Computed values

AlAs/AlAs₁₋ₓPₓ (x = 0.6875) heterojunction, coherently strained to (001)-oriented GaAs by HSE06 + spin-orbit coupling => conduction-band edge of the second layer above that of the first layer -0.313 eV, valence-band edge of the first layer above that of the second layer 0.223 eV, computed energy gap of the first layer 1.971 eV, computed energy gap of the second layer 1.880 eV